formula & space group & experiment & functional & result \\
\hline
TaTe2 & P-1 & TaTe2 (C2/m): density = 9.4 g/cm³ & r²SCAN+D4 & density ρ 8.59 g/cm3; formation energy ΔEcp relative to the most competing phases 15 meV atom⁻¹; N(EF) 0.28 per eV per atom \\
NiPt3Zn4 & I4/mmm & - & r2SCAN & density ρ 13.80 g/cm3; formation energy ΔEcp relative to the most competing phases 20 meV atom⁻¹; atomisation energy per atom 3.97 eV per atom; N(EF) 0.25 per eV per atom \\